Compound & System & Functional & Remark & Result \\
\hline
clean W(110) & reaction Hf(MeCp)2Me2 → C14H19Hf* + H* (by C-H scission; Hf(MeCp)2Me2 = dimethylbis(methylcyclopentadienyl)hafnium) at a full inhibitor layer of (dimethylamino)trimethylsilane (bound by SiMe3(NMe2) → SiC5H14N* + ½ H2; 2.0 per nm²), less one molecule per cell,, 1.48 nm² cell, gas at 10 Pa & transition-state theory on rev-vdW-DF2//r2SCAN+rVV10 & not checked against measurements; other bonds change too; with estimated vibrations & log10 of the site-normalised net rate (s⁻¹) at 150 °C, parallel reactions not considered 4.1; log10 of the site-normalised net rate (s⁻¹) at 250 °C, parallel reactions not considered 4.1; log10 of the site-normalised net rate (s⁻¹) at 350 °C, parallel reactions not considered 4.0 \\
TiN (100), bare & reaction MoCl5 → MoCl4* + Cl* at a full inhibitor layer of methanesulfonic acid (bound by MeSO3H → CH3SO3* + ½ H2; 5.6 per nm²), 1.78 nm² cell & rev-vdW-DF2//r2SCAN+rVV10 & not checked against measurements; from a constrained structure, not a true saddle; the adsorbed precursor is ionized, so this holds only at about one per cell & activation barrier relative to the adsorbed state 4.54 eV \\
clean Cu(111) & bis(1-dimethylamino-2-propoxo)copper adsorbed, 1.48 nm² cell & transition-state theory on r2SCAN+rVV10 & a lower, reacted state exists & Arrhenius activation energy of molecular desorption at 250 °C 2.62 eV; log10 of the attempt frequency for molecular desorption in s⁻¹ at 250 °C 18.5; base-10 logarithm of the rate constant for desorption of the intact molecule in s⁻¹ at 150 °C -12.7; base-10 logarithm of the rate constant for desorption of the intact molecule in s⁻¹ at 250 °C -6.7; base-10 logarithm of the rate constant for desorption of the intact molecule in s⁻¹ at 350 °C -2.7; base-10 logarithm of the rate constant for desorption of the intact molecule in s⁻¹ at 450 °C 0.2 \\
methylated amorphous SiO2 (a model of SiOCH), with 2.8 Si-CH3 and 1.4 OH per nm², carrying the product of O-H* + Ru(EtCp)(NC4H4) → O-Ru(EtCp)* + pyrrole & H2 adsorbed, 1.45 nm² cell & transition-state theory on ωB97M-V//r2SCAN+rVV10 & not checked against measurements; one patch of a glass that a learned potential made; the reference surface relaxed to a lower form; the slab may have a lower form & Arrhenius activation energy of molecular desorption at 250 °C 0.49 eV; base-10 logarithm of the rate constant for desorption of the intact molecule in s⁻¹ at 150 °C 9.4; base-10 logarithm of the rate constant for desorption of the intact molecule in s⁻¹ at 250 °C 10.6; base-10 logarithm of the rate constant for desorption of the intact molecule in s⁻¹ at 350 °C 11.3; base-10 logarithm of the rate constant for desorption of the intact molecule in s⁻¹ at 450 °C 11.8 \\
amorphous HfO2 film surface with an areal OH density of 6.7/nm² & (cyclopentadienyl)tris(dimethylamido)hafnium adsorbed on a full inhibitor layer of 1,2,4-triazole (bound by triazole + OH* → C2H2N3* + H2O; 4.2 per nm²), 1.19 nm² cell & rev-vdW-DF2//r2SCAN+rVV10 & not checked against measurements; one patch of a glass that a learned potential made & molecular adsorption energy, E(surface + molecule) − E(surface) − E(molecule) -0.80 eV \\
clean Ru(10-10) & full inhibitor layer of butanethiol (bound by BuSH → C4H9S* + ½ H2), 0.92 nm² cell, 6.5 molecules per nm² & r2SCAN+rVV10 & its electronic state is in doubt & work function (WF) 2.73 eV \\